Simulation summary

compound  space group  functional  reflectance (450 nm) [%]  reflectance (550 nm) [%]  reflectance (633 nm) [%]  reflectance (650 nm) [%]
Ca2ZnGa  Amm2, orthorhombic  r2SCAN meta-GGA  55  52  66  66